Calculated properties

When SrSnHgO2I2 [Cm] is calculated with PBEsol+D3(BJ) (remark: doubtful: it includes the strain energy of another functional's geometry), the ΔE_f is -1.50 eV per atom. We ran PBEsol on CrN2 [P-6m2] and found that its ΔE_f is -0.53 eV per atom. When Ag2HgBr2I2 [P1] is calculated with WC (remark: doubtful: it includes the strain energy of another functional's geometry), the ΔE_f is -0.42 eV per atom. We ran r²SCAN on MgLa2SiO6 [I4/m] and found that its ΔE_f is -3.44 eV per atom. When Ti4HfRu [P4/mmm] is calculated with LDA, the ΔE_f is -0.23 eV per atom. We ran PBEsol on ZnHfS3 [R-3c] and found that its ΔE_f is -1.12 eV per atom. We ran PBEsol on Ta2Mo [P-3m1] and found that its ΔE_f is -0.11 eV per atom. We ran r²SCAN+D3(BJ) on FrPdSe2 [Cmcm] (remark: doubtful: it relaxed to a cell whose proportions differ from the given one's by over 8%) and found that its ΔE_f is -0.57 eV per atom. We ran MACE-MPA-0 (machine-learned potential) on YAuOSe [P4/nmm] and found that its ΔE_f is -1.84 eV per atom. We ran HSE06 on Hf3NbAl2C2 [P3m1] and found that its ΔE_f is -0.76 eV per atom. We ran MACE-MPA-0 (machine-learned potential) on MgZnSn2Se3Te [Cm] and found that its ΔE_f is -0.56 eV per atom. We ran HSE06 on Cu2In4SbAsTe4 [C222] and found that its ΔE_f is -0.38 eV per atom. When Zr4Mo [I4/m] is calculated with HSE06 (remark: doubtful: it includes the strain energy of another functional's geometry), the ΔE_f is 0.01 eV per atom. When HfSi [Cmcm] is calculated with rev-vdW-DF2 (remark: doubtful: it includes the strain energy of another functional's geometry), the ΔE_f is -0.82 eV per atom. Experimentally, HfSi (Pnma) has a formation enthalpy of -34 kcal/mol (298 K, listed as formation energy). We ran vdW-DF2 on Cs2ZrCl4Br2 [C2/m] and found that its ΔE_f is -2.21 eV per atom. We ran PET-OMAD-S+D3(BJ) (machine-learned potential) on CdZn3S2Te2 [R3m] and found that its ΔE_f is -0.47 eV per atom.